Measurements on BaY2ZnO5 (Pnma) find a static permittivity of 15.4 (ceramic, at 10 GHz). At the r²SCAN level, BaY2ZnO5 (space group Pnma, No. 62) shows a static dielectric constant of 19.1.